First-principles data

ordered Mg2RhSn0.5Ge0.5 (11-20) surface (P-6m2), 11.0 Å thick film / PBEsol / work function: 4.24 eV
PdNi5 (11-20) surface (P-6m2), 6.3 Å thick film / r2SCAN / surface energy: 1.96 J/m2
BaSr2Ag3O6 (C2/m) / HSE06 / bulk modulus: 97 GPa
Cu2AlBS4 (I-4) / r2SCAN / volume: 16.2 Å³/atom
1T-Ta2CS2, 2D slab, 1-layer / HSE12 / theoretical band gap: 0.00 eV
Ba3In4Ge2 (010) surface (C2/m), 4.8 Å thick film / PBEsol / surface energy: 0.68 J/m2
LaRhAl11 (P-1), neutral Al vacancy (next to 8 Al and 2 Rh), 26-atom cell, chemical potentials of the pure elements / PBEsol / defect formation energy: 0.46 eV
HgZnS2 (Pna21), (010) surface, 7.9 Å film / HISS / electron affinity: 3.90 eV
Cu2HfS2Se (P-1), P dopant on a Se site, site fraction 1/4 / PET-OMAD-S (machine-learned potential) / substitution energy: 0.77 eV
ScBr2I (C2/m) / rVV10 / mean electron mass: 1.14 m_e
Zr4CO (Pnc2), neutral O vacancy, 24-atom cell, chemical potentials of the pure elements / LDA (remark: doubtful: it includes the strain energy of another functional's geometry) / defect formation energy: 6.52 eV
Ti2In (001) surface (Cmcm), 12.0 Å thick film / PBEsol / work function: 4.46 eV